Simulation summary

* 4H-SiC (space group P63mc), S on C's site, 4H polytype, charge +1, spin 1/2, on the hexagonal site of C, about Cs symmetry, nucleus: C with 4 Si at 1.88 to 1.89 Å, 3.56 Å from the atom with the most spin, mean of 2 alike: DD-PBE0 on HSE06 geometries isotropic ¹³C hyperfine coupling constant 24.6 MHz, axial component b of the carbon-13 hyperfine tensor (A∥ = a + 2b) 0.18 MHz, Voronoi atomic spin population ρ 0.004 electrons
* diamond (C), complex formed by boron on a lattice site and nitrogen on a lattice site, charge -1, spin 1/2, about Cs symmetry, nucleus: C with 4 C at 1.48 to 1.55 Å, 1.48 Å from the atom with the most spin: r2SCAN on HSE06 geometries (remark: in a test radical the isotropic part was over 25% off the all-electron value) isotropic ¹³C hyperfine coupling constant -21.0 MHz, axial component b of the carbon-13 hyperfine tensor (A∥ = a + 2b) 0.83 MHz